Calculated properties

* LiPd$_2$Sn in Fm$\bar{3}$m, #225: DFT (r2SCAN) density of states within about 0.4 eV of the Fermi energy 0.395 states/eV per atom
* In$_2$AlAs$_3$ in I$\bar{4}$m2, #119, V$_\text{As}$ (q = 0) center (next to 2 Al and 2 In), 30-atom supercell, elemental reference states: DFT (LDA) (remark: doubtful: it includes the strain energy of another functional's geometry) defect formation energy 3.29 eV
* Cd$_2$SSe in P3m1, #156, (11$\bar{2}$0) surface, 4.3-Å-thick slab: DFT (LDA) EA 3.92 eV
* TlGaSeTe in P4/mbm, #127: DFT-PBE volume 30.0 Å³/atom
* K in Im-3m: DFT-PBE density of states within about 0.2 eV of the Fermi energy 0.739 states/eV per atom, mean Fermi velocity ⟨v$_F$⟩ 8.365 10⁵ m/s
* PtCu$_4$Al$_2$ in R3m, #160, Cd$_\text{Cu}$ center (next to 3 Al, 6 Cu and 3 Pt), 25% Cd-doped: DFT-PBEsol unit-cell parameter a 2.747 Å, lattice parameter c 46.63 Å, average distance from the dopant site to its 12 nearest neighbors 2.895 Å, lattice volume change on a per-atom basis 11.01 %
* ditungsten boride in I4/mcm, #140, Ta$_\text{W}$ center, 1 in every 16 substituted: DFT-PBEsol density of states within about 0.4 eV of the Fermi energy 0.524 states/eV per atom
* InAl$_2$P$_3$ in Cm, #8, Hf$_\text{In}$ center (site 2 of 2), 1 in every 6 substituted: DFT (r2SCAN) calculated max. energy gap near E$_F$ 1.705 eV, calculated energy gap between occupied and unoccupied states 0.000 eV
* CdZnTe$_2$ in P$\bar{4}$m2, #115, Ga$_\text{Cd}$ center, 1 in every 8 substituted: PBE+D3 (remark: doubtful) total magnetization of the cell 0.491 μB, maximum spin magnetic moment on a single atom 0.090 μB
* cubic strontium titanate, Li$_\text{i}$ (q = 0) center, 40-atom supercell, elemental reference states: DFT-PBE (remark: doubtful: it includes the strain energy of another functional's geometry) defect formation energy 1.12 eV
* CdZn$_2$Se$_3$ in P3m1, #156: DFT-PBE unit-cell parameter a 4.149 Å, lattice parameter c 10.24 Å
* CeB6 in Pm-3m: DFT (LDA) magnetic moment per atom 0.08 μB per atom